| Crystal | Symmetry | System | experiment | Functional | Remark | Result |
|---|---|---|---|---|---|---|
| monoclinic TiNiGe2Si2 | C2 | - | - | GGA-PBEsol | - | lattice constant a 4.839 Å; lattice constant b 8.049 Å; lattice constant c 4.963 Å; density 6.049 g/cm³; mean distance to the nearest neighbour 2.560 Å; β of the conventional cell 119.0 ° |
| orthorhombic TaMo3Se8 | Imm2 | (010) plane strained biaxially by -1% | - | PBE+D3(BJ) | - | lattice constant a 3.285 Å; lattice constant b 25.31 Å; lattice constant c 5.694 Å; density 7.720 g/cm³; mean distance to the nearest neighbour 2.534 Å; shortest distance from Ta to its first shell of neighbours 2.560 Å |
| PbSiGe2 | Pmm2 | +3% uniaxial strain along [100] | - | GGA-PBE | - | lattice constant a 4.328 Å; lattice constant b 4.240 Å; lattice constant c 6.019 Å; density 5.722 g/cm³; mean distance to the nearest neighbour 2.568 Å; shortest distance from Pb to its first shell of neighbours 2.681 Å |
| tetragonal Fe3CoNi2 | P4/mmm | (001) plane strained biaxially by -1% | - | GGA-PBE | - | lattice constant a 2.492 Å; lattice constant c 10.83 Å; density 8.491 g/cm³; mean distance to the nearest neighbour 2.492 Å; shortest distance from Ni to its first shell of neighbours 2.492 Å; longest distance from Ni to its first shell of neighbours 2.522 Å |
| trigonal Sr2ZrGeS6 | P-3m1 | at 4.5 GPa | - | GGA-PBEsol | - | lattice constant a 6.463 Å; lattice constant c 5.669 Å; density 4.303 g/cm³; mean distance to the nearest neighbour 2.540 Å; mean distance from the Ge site to its 6 nearest neighbours 2.382 Å |
| CaCdSbI | Pmm2 | at 1 GPa | - | GGA-PBE | - | lattice constant a 4.959 Å; lattice constant b 5.403 Å; lattice constant c 6.275 Å; density 3.962 g/cm³; mean distance to the nearest neighbour 2.897 Å; mean distance from the Sb site to its 4 nearest neighbours 2.891 Å |
| InF3 | R-3c | - | a = 5.419, c = 14.43 Å (VF3 type) | GGA-PBEsol | doubtful | lattice constant a 5.345 Å; lattice constant c 14.56 Å |
| tungstenite (WS2) | P63/mmc | under uniaxial strain of -0.75% in the [11-20] direction | unstrained WS2 (2H, P63/mmc): a = 3.154 Å; unstrained WS2 (C7, P63/mmc): density 7.5 g/cm³ | r2SCAN+D3(BJ) | - | lattice constant a 3.165 Å; lattice constant c 12.42 Å; density 7.675 g/cm³; mean distance to the nearest neighbour 2.400 Å; shortest distance from S to its first shell of neighbours 2.400 Å; longest distance from S to its first shell of neighbours 2.406 Å |
| monoclinic Mn3Cd3O8 | C2/m | under uniaxial strain of +0.75% in the [010] direction | - | GGA-PBEsol | - | lattice constant a 10.80 Å; lattice constant b 5.892 Å; lattice constant c 6.291 Å; density 6.226 g/cm³; mean distance to the nearest neighbour 1.990 Å; shortest distance from O to its first shell of neighbours 1.910 Å |
| orthorhombic In2GaAlSb4 | Fmm2 | (001) plane strained biaxially by +0.75% | - | GGA-PBE | - | lattice constant a 9.171 Å; lattice constant b 18.34 Å; lattice constant c 12.73 Å; density 5.049 g/cm³; mean distance to the nearest neighbour 2.747 Å; shortest distance from Al to its first shell of neighbours 2.708 Å |
| SrCuZnGe2 | I-4m2 | +0.75% biaxial strain in the (001) plane | - | GGA-PBEsol | - | lattice constant a 4.247 Å; lattice constant c 10.42 Å; density 6.394 g/cm³; mean distance to the nearest neighbour 2.661 Å; shortest distance from Cu to its first shell of neighbours 2.512 Å; longest distance from Cu to its first shell of neighbours 2.512 Å |
| monoclinic AuAgPb3 | C2 | under uniaxial strain of -3% in the [001] direction | - | r²SCAN | - | lattice constant a 11.70 Å; lattice constant b 6.770 Å; lattice constant c 6.756 Å; density 11.64 g/cm³; mean distance to the nearest neighbour 2.916 Å; shortest distance from Pb to its first shell of neighbours 2.887 Å |